With r2SCAN, we obtain for W-substituted anatase TiO2 (I41/amd) ([W] = 1.8×10²¹ cm⁻³, 6.25% of Ti sites) (periodic arrangement of neutral dopant atoms, cell size and shape as in the undoped r2SCAN bulk) (remark: not checked against measurements) a SOC-induced change in EF − E_CBM (undoped host, rigid-band approximation, same electron concentration) of 0.000 eV.
Calculations on MoTe2 (2H polytype, P63/mmc) containing 5.4×10²⁰ V atoms per cm³ on 4.17% of its Mo lattice sites (regular array of neutral impurities in a bulk layered crystal clamped at its undoped r2SCAN+rVV10 lattice) with r2SCAN on r2SCAN+rVV10 geometries (remark: not checked against measurements) yield a SOC correction to EV − EF in a rigid-band model of the pristine host at equal hole density of -0.018 eV.
Calculations on α-Ga2O3 (R-3c) doped with Ta on 3.12% of the Ga sites (1.3×10²¹ cm⁻³) (periodic array of neutral dopants, at the undoped r2SCAN lattice, site symmetry 1) with r2SCAN (remark: not checked against measurements; another form is close in energy, and other methods may prefer it) yield a SOC-induced change in EF − E_CBM (undoped host, rigid-band approximation, same electron concentration) of 0.000 eV.
Calculations on the P63mc phase of InN incorporating 2.0×10²¹ O atoms per cm³ in place of 6.25% of its N atoms (periodic arrangement of neutral dopant atoms, cell size and shape as in the undoped r2SCAN bulk) with r2SCAN (remark: not checked against measurements) yield a SOC-induced change in EF − E_CBM (undoped host, rigid-band approximation, same electron concentration) of -0.002 eV.
With r2SCAN, we obtain for boron-doped Si3Ge (P-4m2) containing 1.9×10²⁰ cm⁻³ of substitutional B_Si (0.521% of that sublattice) (ordered alloy, periodic array of neutral dopants, site beside 4 Si, at the undoped r2SCAN lattice, site symmetry -42m) (remark: not checked against measurements; another form is close in energy, and other methods may prefer it) a SOC correction to EV − EF in a rigid-band model of the pristine host at equal hole density of 0.035 eV.
Calculations on P-doped β-Ga2O3 (C2/m, 1.67% of Ga sites substituted, 6.3×10²⁰ cm⁻³) (dopants neutral and periodically repeated, 4-fold coordinated by O, cell held at the undoped r2SCAN lattice, Wyckoff site symmetry m) with r2SCAN (remark: not checked against measurements) yield a SOC-induced change in EF − E_CBM (undoped host, rigid-band approximation, same electron concentration) of 0.000 eV.